HSE gives RuCo2NiAl4 in P4/mmm, No. 123 (+2.4% biaxial strain in the (100) plane) a density of states N(E) averaged over approximately EF ± 0.2 eV of 0.220 states/eV per atom, a DOS spin polarization near EF of 10.40 % and a largest local magnetic moment (spin contribution) of 1.330 Bohr magnetons.
GGA-PBEsol predicts that NiPd in Pmma, No. 51 (at 9 GPa) has an a-axis length of 4.207 angstrom, a lattice parameter b of 2.643 angstrom, a lattice parameter c of 4.366 angstrom, a density of 11.30 g/cm³, an avg. NN distance rNN of 2.513 angstrom and a ⟨dNN⟩ (Pd site, 12-fold coordination) of 2.587 angstrom.